First-principles data

RuCo3Si8 (R-3m, rhombohedral) was studied in PBEsol, where its formation energy equals -0.5 eV per atom.
Cd4SSeTe2 (P4/mmm, tetragonal) was studied in SevenNet-l3i5 (machine-learned potential), where its formation energy equals -0.4 eV per atom.
Within revTPSS, Sn3GeO8 (Pmm2) (remark: doubtful: it includes the strain energy of another functional's geometry) is found to have a formation energy of -1.7 eV per atom.
Al2B3N4As (Cm) was studied in PET-OMAD-S (machine-learned potential), where its formation energy equals -0.7 eV per atom.
Cd3SSe2 (I-4m2, tetragonal) was studied in PBE, where its formation energy equals -0.7 eV per atom.
CaMgF4 (Pmn21, orthorhombic) was studied in PBEsol (remark: doubtful: it includes the strain energy of another functional's geometry), where its formation energy equals -3.6 eV per atom.
Sr3ZrHf2O9 (P4/mmm, tetragonal) was studied in r2SCAN, where its formation energy equals -3.7 eV per atom.
Within PBEsol, lutetium hafnate pyrochlore is found to have a formation energy of -3.5 eV per atom.
Ga5AlAs5Bi (P3m1, trigonal) was studied in optB88-vdW, where its formation energy equals -0.3 eV per atom.
In8N7Sb (Cm, monoclinic) was studied in r2SCAN, where its formation energy equals 0.1 eV per atom.
V3CoP4O16 (Pm, monoclinic) was studied in PBE+U, where its formation energy equals -2.5 eV per atom.
Zr2S3Te (P3m1, trigonal) was studied in r2SCAN+rVV10 (remark: doubtful: it includes the strain energy of another functional's geometry), where its formation energy equals -1.5 eV per atom.
CaZn5 (P6/mmm, hexagonal) was studied in PBE, where its formation energy equals -0.2 eV per atom. When it is measured, the formation enthalpy is -33 kcal/mol (hexagonal, 298 K).
Sr2PbNbO6 (P4/mmm, tetragonal) was studied in MACE-MPA-0 (machine-learned potential), where its formation energy equals -2.4 eV per atom.
MgZnPF (P-6m2) was studied in PBEsol, where its formation energy equals -1.3 eV per atom.
GaBP2 (P3m1, trigonal) was studied in PBE, where its formation energy equals -0.1 eV per atom.
Li4MgGeO4 (C2/m, monoclinic) was studied in MACE-MPA-0 (machine-learned potential), where its formation energy equals -1.7 eV per atom.
Within PET-OMat-S (machine-learned potential), Ge2SeTe (Cm, monoclinic) (ordered, space group Cm, 39% unlike pairs) is found to have a formation energy of -0.2 eV per atom.
WS3 (P-421m) was studied in LDA, where its formation energy equals -0.3 eV per atom.
Within PBE, CsBiZr2O6 (P4/mmm, tetragonal) is found to have a formation energy of -2.4 eV per atom.
Sn5C2Ge3 (I-4m2, tetragonal) was studied in PBE, where its formation energy equals 0.5 eV per atom.
Within LDA, WTaTe4 (P-6m2, hexagonal) (remark: doubtful: it includes the strain energy of another functional's geometry) is found to have a formation energy of -0.2 eV per atom.
Within LDA, Sn3GeO4 (Cm, monoclinic) (remark: doubtful: it includes the strain energy of another functional's geometry) is found to have a formation energy of -1.3 eV per atom.
Hg2TeS (Ima2, orthorhombic) was studied in PBE (remark: doubtful: it includes the strain energy of another functional's geometry), where its formation energy equals 0.1 eV per atom.
Within MS2, HfZrC2 (R-3m, rhombohedral) (remark: doubtful: it includes the strain energy of another functional's geometry) is found to have a formation energy of -1.0 eV per atom.
Within PBEsol, ScGa2B3N6 (Cm, monoclinic) is found to have a formation energy of -0.7 eV per atom.
PbGe7 (Pmm2, orthorhombic) was studied in PBE, where its formation energy equals 0.1 eV per atom.
Within r2SCAN, MnFeP2 (Cc, monoclinic) (remark: doubtful: it includes the strain energy of another functional's geometry) is found to have a formation energy of -0.5 eV per atom.
Within MACE-MPA-0 (machine-learned potential), PbB2CGe (Ima2, orthorhombic) is found to have a formation energy of 0.5 eV per atom.
Within rev-vdW-DF2, Ge6SiC3 (R3m, rhombohedral) is found to have a formation energy of 0.4 eV per atom.
Within PBE, RhCoAl2 (P4/mmm, tetragonal) is found to have a formation energy of -0.8 eV per atom.
Within LDA, Ti2CrN3 (Immm, orthorhombic) (remark: doubtful: it includes the strain energy of another functional's geometry) is found to have a formation energy of -1.9 eV per atom.